DFT results

[DFT (r2SCAN)] SiGe5Sb8 (Pm): Sb-site bond length averaged over the 3 nearest neighbours = 2.701 Å